Computed values

gas-phase dissociative electron attachment e⁻ + SnEt3Cl → SnEt3 + Cl⁻
functional: r²SCAN-D4//ωB97X-D3(BJ)
remark: not checked against measurements
thermodynamic threshold energy at 0 K: 0.65 eV

sinoite (disilicon dinitride oxide), V_N-O_N pair, charge +1, spin 1/2, about C1 symmetry, nucleus: N with 3 Si at 1.71 to 1.74 Å, 4.7 Å from the atom with the most spin
functional: DD-PBE0 on HSE06 geometries
remark: this charge is never the stable one
isotropic hyperfine parameter A_iso of ¹⁴N: 14.0 MHz
b(¹⁴N) in A∥ = a + 2b: 3.09 MHz
quadrupolar coupling constant C_Q for nitrogen-14: -1.97 MHz
local spin population from Voronoi analysis: 0.057 electrons

gas-phase reaction GeF4(thf) → GeF4 + THF, thf: tetrahydrofuran
functional: CCSD(T)//PBE0-D3(BJ)
remark: not checked against measurements
bond dissociation energy at 298 K (as an enthalpy): 55.1 kJ/mol

substrate-free ZrO2 film with a thickness of 8 cation layers, cut parallel to the (011) plane of the polar Pca21 crystal, c as the polar axis, uptake of 1 H2O per surface plus transfer of 1 H⁺ from the positive to the negative surface, cell area 38 Å²
functional: one-shot HSE06 on r²SCAN+rVV10 orbitals and geometries
remark: not checked against measurements; sensitive to the arrangement of H; the k-mesh can miss a band edge
bulk-referenced electron affinity (positive polarization face): 2.39 eV
EA (bulk band edge, negative polar face): 2.27 eV

diamond cubic elemental silicon (Fd-3m, No. 227), Ir_Si, q = +1
functional: DFT-PBEsol
remark: from a small supercell, whose images affect the defect strongly
onsite force constant Φ_ii of the iridium atom along any direction: 18.1 eV/Å²

reaction Ta(CH3)* → Ta* + CH3* on Si-terminated TaSi2(10-12)
functional: r²SCAN+rVV10//rev-vdW-DF2
remark: this method puts whole depositions too far uphill
ΔE_rxn (species adsorbed separately): 0.44 eV

a-InGaZnO4 (low density, 5.24 g/cc), 11 O atoms (those within 4 Å of the defect) at an O vacancy (charge 0; the missing O was bonded to 1 Ga and 3 Zn; nearest metals Ga at 1.6 Å, Zn at 1.7 Å, Zn at 2.5 Å, Zn at 2.6 Å and Zn at 3.7 Å)
functional: DFT-r2SCAN
remark: not checked against measurements; a learned potential made the glass
average initial-state O 1s BE shift vs. the same atoms in the defect-free cell: 0.02 eV

amorphous SiO2 with 4.1 OH per nm², C atom (in a molecule with no bond to the surface; bonded to H and 2 O) of intact adsorbed HCOOH, coverage 0.69 per nm²
functional: r²SCAN on r²SCAN+rVV10 geometries
remark: one small patch, and a learned potential made the glass; the surface is metastable, as it has a lower form; less sure, as electrons probably drifted into a level that the hole pulls down
atoms-in-molecules (AIM) charge on C with the core vacancy present and its charge counted: 0.56 e
number of electrons gained by the adsorbate on core-hole formation from Bader analysis, which overestimates the charge transfer: 0.15

columbium (Nb) (Im-3m, No. 229), vacancy-mediated zinc diffusion on the niobium sublattice, path: the lowest for long-range travel
functional: DFT-r2SCAN
remark: an unconfirmed saddle
diffusion energy barrier: 0.74 eV

clean W(110), reaction SiPh(OMe)3 → C9H13O3Si* + H* (by C-H scission; SiPh(OMe)3 = trimethoxy(phenyl)silane), 1.13 nm² slab cell, gas phase at 10 Pa
functional: transition-state theory on rev-vdW-DF2//r²SCAN+rVV10
remark: this method missed its lab check on sticking probabilities; assumes that the H is carried off; crowded by its periodic images; with estimated vibrations
log₁₀ of the net reaction rate per surface site (s⁻¹) at 150 °C, side reactions ignored: 3.9
log₁₀ of the net reaction rate per surface site (s⁻¹) at 250 °C, side reactions ignored: 4.2
log₁₀ of the net reaction rate per surface site (s⁻¹) at 350 °C, side reactions ignored: 4.2
log₁₀ of the net reaction rate per surface site (s⁻¹) at 450 °C, side reactions ignored: 4.1

gas-phase reaction MoOCl4 + SiH4 → Mo(O)HCl3 + SiH3Cl
functional: PBE0-D3(BJ)
magnitude of the imaginary vibrational frequency at the first-order saddle point: 185 cm⁻¹
r‡(Si···H), breaking: 1.645 angstrom
r‡(Mo···Cl), breaking: 2.600 angstrom
internuclear distance of the partially formed Mo-H bond in the activated complex: 1.812 angstrom
internuclear distance of the partially formed Cl-Si bond in the activated complex: 2.457 angstrom

*CHCHCHCHCHO + *O → *CHCHCHCCHO + *OH on Ir(111)
functional: RPBE//rev-vdW-DF2
remark: not checked against measurements
ΔE_rxn (species adsorbed separately): -0.07 eV

rutile TiO2 (P42/mnm), vacancy of Ti, charge -1, spin 1/2, about C1 symmetry, nucleus: O with 3 Ti at 1.89 to 2.03 Å, 2.46 Å from the atom with the most spin
functional: DD-PBE0 on HSE06 geometries
remark: this charge is never the stable one; the state is in doubt; the sign means little, as η is near 1
e²qQ/h for ¹⁷O: -1.58 MHz

gaseous Si(OtBu)2, name: bis(tert-butoxo)silicon
functional: ωB97M-V without VV10//ωB97X-D3(BJ)
remark: not checked against measurements
rotationally averaged electronic polarisability in the static limit: 20.4 Å^3

C2H4 on the Si-terminated C49-TiSi2(021) surface (a < c < b)
functional: rev-vdW-DF2
remark: this method missed its lab check on binding energies
adsorption free energy in the harmonic approximation at 200 °C and 10 Pa: 0.06 eV
adsorption free energy in the harmonic approximation at 300 °C and 10 Pa: 0.31 eV
adsorption free energy in the harmonic approximation at 400 °C and 10 Pa: 0.56 eV

rutile tin(IV) oxide (P42/mnm, No. 136), Ca_Sn, charge -2, atom: Sn with 6 O at 1.99 to 2.09 Å, 3.2 Å from the defect
functional: PBEsol ΔSCF on r²SCAN geometries
remark: such values missed their lab check, which had only other elements
binding-energy shift of the Sn 3d photoemission peak from its position in the defect-free material: -0.97 eV

reaction HMe-amd* → Me-amd* + H* on Co/Si-terminated CoSi(100), HMe-amd: N,N'-dimethylacetamidine, Me-amd: N,N'-dimethylacetamidinate
functional: harmonic transition-state theory on optB88-vdW//rev-vdW-DF2
remark: the same calculation in rev-vdW-DF2 missed its lab check on barriers
base-10 logarithm of the forward reaction rate constant in s⁻¹ at 200 °C: 8.4
base-10 logarithm of the forward reaction rate constant in s⁻¹ at 300 °C: 9.4
base-10 logarithm of the forward reaction rate constant in s⁻¹ at 400 °C: 10.1
log₁₀(k_−1/s⁻¹), reverse step, per site with θ = 1 for each reacting adsorbate, T = 300 °C: 3.3
log10 of the reactive sticking probability at 300 °C: 0.0

beta-trisilicon tetranitride, Sn_Si, ground-state configuration in each charge state
functional: DFT-HSE06
remark: not checked against measurements
lowest eigenvalue of the elastic dipole tensor in charge state 0 (positive for lattice expansion): 16.1 eV
second-largest principal component of the elastic dipole tensor for charge state 0 (positive if the defect expands the lattice): 19.3 eV
largest eigenvalue of the defect force-dipole tensor at charge 0 (positive when the defect expands the lattice): 20.1 eV

clean Ru(0001), tricarbonyl(2,3-dimethylbutadiene)ruthenium adsorbed on a full inhibitor layer of bis(dimethylamino)dimethylsilane (bound by SiMe2(NMe2)2 → SiC6H17N2* + ½ H2; 1.9 per nm²), less one molecule per cell,, lateral cell area: 1.57 nm²
functional: r²SCAN+rVV10
remark: not checked against measurements
molecular adsorption energy, E(surface + molecule) − E(surface) − E(molecule): -3.82 eV

gas-phase dissociative electron attachment e⁻ + SiCl3(acac) → SiCl2(acac) + Cl⁻, acac: acetylacetonato
functional: ωB97M-V//ωB97X-D3(BJ)
remark: not checked against measurements
thermodynamic threshold energy at 0 K: -0.65 eV

bare AlN(10-10), recoil ejection of N from the surface, kick 50° from the outward normal at a random open azimuth to the N atom, which has 3 N-Al bonds to the surface and is outermost, 0.93 nm² cell at 0 K, one trajectory after a recoil of 10.58 eV
functional: r²SCAN molecular dynamics
ΔE_pot(t = 88.5 fs): 9.29 eV

shorted BaTiO3 FeCAP (P4mm phase, (001) orientation) with RuO2-terminated SrRuO3(001) on both sides, 17 cation-containing layers, BaO facing the electrodes, film at -3% equibiaxial strain, cubic SrRuO3 perovskite strained into registry with it, atomically abrupt, monodomain
functional: LDA on r²SCAN+rVV10 geometries
remark: the same calculation in HSE06 missed its lab check; sensitive to the k-mesh; sensitive to spin; carriers spilled into the film in r2SCAN+rVV10, so barriers and fields reflect a pinned band edge, not the interface
n-type Schottky barrier with polarisation pointing away from the interface: 0.91 eV
electron Schottky barrier height with polarization pointing toward the interface: -0.31 eV
hole Schottky barrier height with polarization pointing away from the interface: 0.90 eV
E_F − E_V at the interface that the polarisation points towards: 2.12 eV

a-GaZnO (Ga:Zn = 1:1), O vacancy (charge +1; the missing O was bonded to 1 Ga and 2 Zn; nearest metals Ga at 1.5 Å, Zn at 2.1 Å, Zn at 2.2 Å, Ga at 2.9 Å and Ga at 3.2 Å)
functional: DFT-r2SCAN
remark: not checked against measurements; a learned potential made the glass; this form is never the stable one in HSE06
rms width of the whole ESR spectrum from In, Ga and H hyperfine coupling: 43.4 mT
square root of the second central moment of the full EPR spectrum due to In, Ga and H hyperfine interactions without the nucleus contributing most: 1.3 mT
effective fraction of the ~160-atom cell over which the spin is delocalised (participation ratio): 0.045

amorphous In-Ga-Zn oxide (In:Ga:Zn = 1:4:1), O atom (bonded to 1 In and 3 Ga; 2.97 Å from the defect) at an O vacancy holding one H (charge +1; as H on metal; the missing O was bonded to 1 In and 2 Ga; nearest metals Ga at 1.9 Å, In at 2.5 Å, Ga at 2.9 Å, Ga at 2.9 Å and Ga at 3.3 Å)
functional: DFT-r2SCAN
remark: not checked against measurements; a learned potential made the glass; without the cell's charged background, about 0.2 eV higher per unit of positive charge; with the core hole its sign may differ
initial-state ΔBE(O 1s) vs. the O mean in the defect-free film: 0.06 eV
initial-state O 1s core-level binding energy shift relative to the same atom in the defect-free structure: -0.09 eV